Computed values

(100) Fe3Ir surface (space group #225), FeIr termination above 2 Fe by r2SCAN → work function 4.26 eV
Ba2Si (space group Pnma), V on Ba's site, site 4c at 0.15 0.25 0.58 by r²SCAN with HSE06 band edges → unpaired electrons (charge +3) 0.00, unpaired electrons (charge +2) 1, unpaired electrons (charge +1) 2, unpaired electrons (charge 0) 3
cubic Y2O3 (space group #206), (Si_Y–Si_Y) defect complex by PBE0 (remark: the host may rearrange around Si_Y–Si_Y(-2)) → binding energy (positive if they attract) (Si_Y(-1) + Si_Y(-1) → Si_Y–Si_Y(-2)) 0.67 eV
(001) Li2Cu2TeO6 surface (space group #12), half a plane of Li termination above 2 O, pattern: 1 of 2 that end so by r2SCAN → tensile surface stress averaged over directions -0.3 N/m
(0001) CaScIrO6 surface (space group #163), half a plane of Ca termination above 3 O by r2SCAN → moment within spheres of topmost atoms (Ir) 0.66 μB
GeO$_6$S$_2$ (space group P2$_1$/c, No. 14), Dy incorporated on the Ge sublattice by r²SCAN with HSE06 band edges (remark: further charges may be stable) → zero phonon line (electron capture at charge 0) 2.77 eV, relaxation energy (electron capture at charge 0) 1.70 eV, emission peak if radiative (electron capture at charge 0) 1.07 eV, emission width at 300 K (electron capture at charge 0) 0.85 eV
(011) AgNb3O8 surface (space group #72), O termination above O and 2 O by r2SCAN → tensile surface stress averaged over directions 4.7 N/m
BaV2(P2O7)2 (space group #2), Vac_O^{×}, site 2i at 0.26 0.6 0.66, O-rich by r²SCAN+U → change of net moment 0.0 μB
(010) Pb3ZrTi2O9 surface (space group #25), half a plane of PbO termination above TiO2, PbO and ZrO2 by r2SCAN → outer atoms move out from slab middle (Pb) -0.12 Å, outer atoms move out from slab middle (O) -0.16 Å
Zn2SnSiN4 (space group #31), Li_Zn, in equilibrium with the phases into which the crystal would decompose by r²SCAN with HSE06 band edges (remark: further charges may be stable) → formation energy with Fermi level in mid gap 1.27 eV
(10-2) monoclinic LaSc3(BO3)4 surface (space group #15), half a plane of B4O12 termination above LaSc3, from the bulk band edges by r2SCAN → electron affinity 2.60 eV
MgZnSeS (space group #160), F_S by r²SCAN with HSE06 band edges (remark: further charges may be stable) → zero phonon line (hole capture at charge -1) 2.41 eV, relaxation energy (hole capture at charge -1) 0.98 eV, mean phonon energy (hole capture at charge -1) 27 meV, lower bound on the Huang Rhys factor (hole capture at charge -1) 36.8, classical barrier to nonradiative capture (hole capture at charge -1) 0.53 eV, emission peak if radiative (hole capture at charge -1) 1.43 eV
monoclinic HfO2 (space group #14), (N_O–S_O) defect complex by HSE06 (remark: N_O–S_O(+5) may not be converged; the host may rearrange around N_O(+3); a level of N_O–S_O may be missing) → binding energy (positive if they attract) (N_O(+3) + S_O(+2) → N_O–S_O(+5)) 2.09 eV
Ba2YHO3 (space group #129), V_H, in the growth that favours it most by r²SCAN with HSE06 band edges → formation energy with Fermi level at valence band top (charge +1) -3.07 eV, formation energy with Fermi level at valence band top (charge 0) 0.13 eV, formation energy with Fermi level at valence band top (charge -1) 4.11 eV
diamond-cubic Si, silicon-vacancy-assisted migration of silicon-site carbon, net charge 0, unpaired electrons: 2 by r2SCAN (remark: If the spin changes on the way, to 0 unpaired electrons, the barrier in r2SCAN could be as low as 2.46 eV; If the spin changes on the way, to 0 unpaired electrons, the barrier in HSE06 could be as low as 2.37 eV; this method missed its lab check) → migration barrier (in all three dimensions) 2.60 eV
Co3GaAl2 (space group P4/mmm), neutral Al vacancy, Al-rich by r2SCAN (remark: ends as Co on Al's site beside a vacancy of Co) → formation energy 2.96 eV